Crystal, Symmetry, System, Functional, Remark, Result
a-InGaZnO4, -, "Zn atom (neighbours O at 1.93, 1.99, 2.05 and 2.08 Å; H at 1.74 Å; nearest metal Zn at 3.09 Å; 1.74 Å from the defect) at an O vacancy holding two H (charge +1; as two H on metals; the missing O was bonded to 2 In, 1 Ga and 1 Zn; nearest metals In at 2.1 Å, Zn at 2.2 Å, Ga at 2.3 Å, In at 2.7 Å and Zn at 3.1 Å)", DFT-r2SCAN, a learned potential made the glass; the structure isn't a minimum in HSE06; the isotropic part lacks core polarization; this form is never the stable one in HSE06, isotropic value of the ⁶⁷Zn hyperfine A tensor -51.0 MHz; ⁶⁷Zn hyperfine coupling A_xx (smallest-magnitude principal value) -30.9 MHz; ⁶⁷Zn hyperfine principal value (intermediate in magnitude) -54.9 MHz; ⁶⁷Zn hyperfine coupling A_zz (largest-magnitude principal value) -67.3 MHz
PbTaSe2, P-6m2, cell and coordinates from the r²SCAN meta-GGA, DFT-PBEsol, the lattice has imaginary phonons at 295 K in one or more functionals, "ρ₀λ product along a (constant mean free path approximation) 14.8 ×10⁻¹⁶ Ω m²; resistivity–mean free path product for transport along c, constant-λ approximation 52.0 ×10⁻¹⁶ Ω m²; ratio λ/⟨σ⟩ of mean free path to direction-averaged conductivity (constant λ) 19.5 ×10⁻¹⁶ Ω m²"
zinc-blende boron phosphide, -, "Hf incorporated on the B sublattice, off-centre Hf configuration with q = +1, phonon–electron scattering omitted", r²SCAN + T-matrix and Boltzmann transport, "this method missed its lab check on dopants that give free carriers; rough, as it's largely extrapolated to long waves", 300 K lattice thermal conductivity at a defect density of 1E21 cm-3 24.6 W/m-K
amorphous SiO2 with 4.1 OH/nm², -, "reaction O-[C4H12NSi]* + Ti(NMe2)4 → O-Ti(NMe2)3* + [C4H12NSi]NMe2 (Ti(NMe2)4 = tetrakis(dimethylamido)titanium) at a full inhibitor layer of bis(dimethylamino)dimethylsilane (bound by SiMe2(NMe2)2 + H* → SiC4H12N* + C2H7N; 2.1 per nm²), less one molecule per cell,, lateral cell area: 1.45 nm²", rev-vdW-DF2//r²SCAN+rVV10, not checked against measurements; a higher saddle may lie on the way; an unconfirmed saddle; one patch of a glass that a learned potential made; the reference layer relaxed to a lower form; the slab has a lower form, ΔE_TS (vs. separated reactants) 0.86 eV; reaction barrier from the adsorbed state 1.51 eV
gaseous MoCl5(NMe3), -, name: pentachloro(trimethylamine)molybdenum, B2GP-PLYP-D3(BJ)//ωB97X-D3(BJ), not checked against measurements, vertical ionization energy 8.10 eV; IE_ad (cation made up of loosely associated fragments) 8.28 eV; electron affinity (vertical) 3.34 eV; adiabatic electron affinity 3.68 eV; E(neutral) − E(anion) at the anion's equilibrium geometry 3.80 eV
antiferrodistortive strontium titanate, -, "Sr-site vacancy next to an O-site vacancy, q = +1, S = 1/2, O site (4 Sr + 2 Ti neighbors, mean distance 2.49 Å), point group ~C1", PBEsol on HSE06 geometries, this charge is never the stable one; some of the distortion may be the host's own, integrated spin density summed over all O sites 1.06 electrons; integrated spin density summed over all Sr sites -0.01 electrons; integrated spin density summed over all Ti sites -0.05 electrons
alpha-Al2O3, R-3c, "interstitial Fe, charge +1, spin 3/2, about Ci symmetry, nucleus: Al with 6 O at 1.83 to 2.03 Å, 2.82 Å from the atom with the most spin, mean of 2 alike", DD-PBE0 on HSE06 geometries, the isotropic part lacks core polarization, ²⁷Al isotropic hyperfine coupling constant 0.15 MHz; ²⁷Al dipolar hyperfine coupling b (A_∥ = a_iso + 2b) 0.82 MHz
CH2CO* on Mo(321), -, -, r²SCAN+rVV10//rev-vdW-DF2, the same calculation in rev-vdW-DF2 missed its lab check on binding energies, free energy of adsorption with harmonic vibrational contributions at 200 °C and 10 Pa -1.97 eV; free energy of adsorption with harmonic vibrational contributions at 300 °C and 10 Pa -1.69 eV; free energy of adsorption with harmonic vibrational contributions at 400 °C and 10 Pa -1.42 eV
a-In–Ga–Zn–O with cation ratio In:Ga:Zn = 1:1:4, -, "O atom (bonded to 1 Ga and 3 Zn; 3.63 Å from the defect) at interstitial H (charge +1; as a hydroxyl; nearest metals Zn at 2.5 Å, Zn at 2.5 Å, Zn at 2.6 Å, Zn at 2.7 Å and Ga at 3.2 Å)", DFT-r2SCAN, "not checked against measurements; a learned potential made the glass; without the cell's charged background, about 0.2 eV higher per unit of positive charge; with the core hole its sign may differ", initial-state O 1s core-level binding energy shift relative to the O average in the defect-free film 0.54 eV; initial-state O 1s core-level shift (CLS) from the same atom's binding energy in the pristine structure 0.12 eV
single Au atom on freestanding monolayer 1H-MoS2 with a V_Mo defect, -, -, r²SCAN+rVV10, this method missed its lab check, "E_b at the lowest-energy site, relative to the free atom (positive = bound) 4.27 eV; ΔE_TS for atom permeation, referenced to the gas-phase atom -4.02 eV; adsorption energy at the most stable site relative to bulk Au, negative if more stable than the bulk -0.45 eV; energy relative to bulk Au at the transition state for passing through -0.20 eV; energy at the most stable site relative to an adatom on the pristine sheet -3.22 eV; transition-state energy for passing through the sheet, relative to an adatom on the pristine sheet -2.98 eV"
a-GaF3, -, "reaction GaCl2* + F* + HCl(g) → GaCl3* + HF(g) at a top Ga atom (originally bonded to 5 F), lateral cell area of 1.39 nm²", HSE06-D3(BJ)//r²SCAN+rVV10, not checked against measurements; a state may be metastable; one site of one small amorphous model, ligand-uptake reaction energy 0.00 eV
aluminum nitride (AlN), -, P incorporated on the N sublattice, DD-RSH-CAM, this charge state isn't settled, d_NN(P–Al) at q = 0 2.19 angstrom; off-centre displacement of the P atom at charge 0 0.03 angstrom
monoclinic zirconia, -, "Ge incorporated on the Zr sublattice next to Cl incorporated on the O sublattice, charge state +1, at the O site coordinated by 3 Zr at 2.05–2.16 Å", DFT-r2SCAN, -, net atomic charge from Bader analysis for one Zr atom 3.3 Å from the center of the defect 2.63 e; net atomic charge from Bader analysis for one O atom 3.3 Å from the center of the defect -1.36 e; net atomic charge from Bader analysis for one Zr atom 3.5 Å from the center of the defect 2.61 e; net atomic charge from Bader analysis for one O atom 3.5 Å from the center of the defect -1.30 e; net atomic charge from Bader analysis for one O atom 3.8 Å from the center of the defect -1.35 e; net atomic charge from Bader analysis for one O atom 3.9 Å from the center of the defect -1.30 e
reaction Ru(PF3)5(g) + 15 H2O(g) → Ru(s) + 15/2 O2(g) + 5 PH3(g) + 15 HF(g), -, -, r²SCAN+rVV10//rev-vdW-DF2, "this method missed its lab check, putting depositions too far uphill", electronic energy of reaction 47.76 eV; reaction free energy at 200 °C with each gas at 1 bar 37.78 eV; reaction free energy at 300 °C with each gas at 1 bar 36.09 eV; reaction free energy at 400 °C with each gas at 1 bar 34.40 eV
Ca3Ti2O7 member of the Ruddlesden-Popper homologous series, -, "unstressed polar Cmc2₁ phase, ideal Ruddlesden-Popper axes with a ≤ b", PBEsol on r²SCAN+rVV10 geometries, not checked against measurements, a-axis Born effective charge averaged over the O atoms -2.94 e; mean Born charge of oxygen in the b direction -2.94 e; average Born effective charge of O along the c axis -2.77 e
SiO2 on the polar faces of 4H-SiC (model 2), -, Si atom (bonded to 4 C at 1.88 to 1.89 Å; 6.4 Å into the 4H-SiC from the interface at the C face (000-1) of 4H-SiC) in a stack, HSE06 ΔSCF, atoms' shifts narrowly missed their lab check; one small model of the interface; the frozen core made Si's shifts 12% too large in test molecules, Si 2p binding energy shift relative to the average inside the 4H-SiC 0.00 eV
"TiCl4 adsorbed on bare WC(0001), ending in W", -, "coverage 1.14 per nm², intact", r²SCAN+rVV10, "at best metastable, as a reacted form is lower in r2SCAN+rVV10", shortest Cl-W bond length between adsorbate and surface 2.62 angstrom; shortest Ti-W bond length between adsorbate and surface 2.40 angstrom; maximum adsorption-induced Ti–Cl bond length change 0.340 angstrom
bare Co(0001) slab, -, "O atom (in CH3O2S; bonded to S, and to Co of the surface) of reacted MeSO3H (split into CH3O2S (on Co) and OH (on Co)), adsorbed at a surface density of 1.19 × 10¹⁴ per cm²", RPBE ΔSCF on r²SCAN+rVV10 geometries, "its lab check passed, but had no case like this; other products may be lower", "O 1s binding energy (referenced to the Fermi level, calibrated to one measured line) 530.86 eV"
gas-phase reaction cyclo[CH2CH2CH2CH2CHCH] → cyclo[CH2CH2CHCH2CHCH] + H, -, -, a collision-limit estimate on ωB97M(2)//PBE0-D3(BJ) with Lindemann falloff, not checked against measurements, log10 of the upper-bound first-order rate constant (s⁻¹) at 300 °C under 100 Pa of N2 -20.2
gaseous Rh(NH2), -, name: amidorhodium, PBE0-D3(BJ)//ωB97X-D3(BJ), not checked against measurements, vertical ionization energy 7.40 eV; adiabatic ionization potential 7.41 eV; electron affinity (vertical) 0.66 eV; adiabatic electron affinity 0.74 eV
interstitial H in amorphous In-Ga-Zn oxide (In:Ga:Zn = 3:1:1), -, mean over samples, DFT-r2SCAN, "a learned potential made the glass; the activation energy is too high, to judge by measurements", "long-range migration barrier from the lowest-energy site, charge state +1 1.35 eV"
elementary step CHCHCHCCH* + * → CHCCH* + C2H2* on Si-terminated TaSi2(10-12), -, -, r²SCAN+rVV10//rev-vdW-DF2, not checked against measurements; the surface itself rearranges, "reaction energy E_rxn, non-interacting separate adsorbates -0.37 eV"
Ir on Ag(111) in pseudomorphic registry, -, -, r²SCAN+rVV10, this method missed its lab check on wetting, "differential formation energy per atom of monolayer 1, unstrained bulk metal reference (wetting if negative) 1.42 eV; ΔE_f (ML 2) per atom vs. unstrained bulk metal 0.25 eV; ΔE_f (ML 3) per atom vs. unstrained bulk metal 0.16 eV; formation energy of the first monolayer per unit area, from the bulk metal and the bare substrate 3.16 J m-2; energy released per atom on forming the first monolayer from free gas-phase atoms (positive if exothermic) 6.16 eV; ΔE_bury per atom (first ML beneath one substrate layer) -0.39 eV"
aqueous cleavage of the Ti-N bond of Ti(NH2)3-NHTi(NH2)3 (a cluster model of a nitrogen-rich nitride of Ti) by HCl, -, "direct mechanism with no adduct intermediate, 3 additional explicit waters, preformed etchant complex at 1 mol/L", ωB97M-V/SMD//B3LYP-D4, "this method missed its lab check; the metal has fewer neighbors than in many solids, so may react far more easily than its film; the metal may hold too few waters; ωB97M-V's barriers on metals are below measured ones; forms with a further bridge, which can be much lower, were left out", ΔE‡_elec(gas) contribution to ΔG‡ (25 °C) 3.8 kJ/mol; contribution of implicit solvation to the free energy of activation at 25 °C 47.3 kJ/mol; zero-point correction to the Gibbs free energy barrier at 25 °C 1.0 kJ/mol; thermal enthalpy contribution to the Gibbs free energy of activation at 25 °C -4.3 kJ/mol; −TΔS‡ at 25 °C 9.6 kJ/mol
gallium phosphide (GaP), P6_3mc, I2-type BSF on (0001), HSE06 on r²SCAN geometries, -, "electron potential energy discontinuity at the fault, positive if higher on the cation-face side -0.001 eV"
oxygen vacancy (V_O) in amorphous indium gallium oxide with In:Ga = 3:1, -, "sample size 28 (sites that can act as electron traps), Fermi level at E_C", DFT-r2SCAN, a learned potential made the glass; not checked against measurements, proportion of sites with a stable charge of +2 100 %
oxygen-vacancy–hydrogen complex near the amorphous SiO2/amorphous InGaZnO4 interface (model no. 2), -, "6.6 Å deep in a-InGaZnO4, measured from interface 1", DFT-r2SCAN, one site in one model; a nearby site is lower; a lower state of another sort isn't counted; a lower structure may be missing; the passivant doesn't stay bonded at the defect; includes a wider rearrangement of the stack; its depth differs with its charge; not checked against measurements, "defect passivation energy, H2 molecule reference, mid-gap Fermi level of amorphous InGaZnO4 (negative = energy released) -3.01 eV"
"thermal ALD of Ir on Ir(211) from Ir(cod)Cp, then NH3", -, "doses: 10 Pa for 2 s then 100 Pa for 10 s, with 5 s purges, cod: 1,5-cyclooctadiene", a mean-field microkinetic model on rev-vdW-DF2 (worse than guessing on published processes), "this model missed its lab check; every site acts as a step edge in the model; the model has no sink for the precursor's carbon, so any that stays limits growth; no growth of Ir, with solid C favoured; that may be false, as this functional puts deposition too far uphill", net per-cycle Ir growth at 100 °C 0.00 atoms/nm²; net per-cycle Ir growth at 200 °C 0.00 atoms/nm²
gaseous As(SH), -, name: (sulfanyl)arsenic, ωB97M-V without VV10//ωB97X-D3(BJ), not checked against measurements, mean electronic polarisability at zero frequency 8.14 Å3
isolated Rh adatom at an Ti-alloyed A-type step edge on Rh(111) (Ti in alternate edge sites), -, -, transition-state theory on r²SCAN+rVV10 with PBEsol's prefactor, "this method missed its lab check on barriers; the slab's magnetism may be an artefact; the added element's arrangement is assumed; the prefactor is assumed, and may be tenfold off; only a scale, as the barrier is under 3 kT", "exchange-mediated step-descent rate per path, 25 °C 9.9e+11 s⁻¹; exchange-mediated step-descent rate per path, 100 °C 1.2e+12 s⁻¹; exchange-mediated step-descent rate per path, 250 °C 1.4e+12 s⁻¹; exchange-mediated step-descent rate per path, 400 °C 1.6e+12 s⁻¹"
CH2-bridged OSG (SiCOH) with CH2 at 25% of the bridging sites (modeled as Si32C16O48H32), -, "reaction Si-O + HBr → Si-Br + H-O of one molecule with one Si-O bond, a single 1.63 Å bond, picked for its low TS energy, between the attacked Si (bound to 3 O, 1 C) and the leaving O (bound to 2 Si, bond angle 130°)", PBE0-D3(BJ) on r²SCAN+rVV10 geometries, the glass is a bond-switching model; the attacked bond doesn't fully break, calculated zone-centre energy gap of the cell at the reaction's saddle point 6.42 eV; calculated supercell band gap at Γ in the product state 6.36 eV
a shorted capacitor of wurtzite Al0.67Sc0.33N (0001) between Ti-ended TiB2(0001) electrodes, -, "8 cation planes thick, ordered alloy with zigzag chains of the rarer cation, AlB2-type TiB2 strained to fit the film, abrupt single-domain model", r²SCAN+rVV10, not checked against measurements, mean out-of-plane polar shift between the cation and anion sublattices in the bulk 0.50 angstrom